Computed values

copper aluminum oxide CuAlO2 [I-42d] / PBEsol / E_form -1.9 eV atom⁻¹
W-Ta-Mo compound W4Ta3Mo9 [Pm-3m] / r2SCAN / DOS near EF (about ±0.4 eV) 0.423 states/eV per atom